Simulation summary

crystal  space group  method  energy separation between the two highest valence bands [eV]
orthorhombic MgP8N14  Cmcm, #63  r2SCAN meta-GGA  0.00
monoclinic Ba2HfF8  Cm, #8  r2SCAN meta-GGA  0.00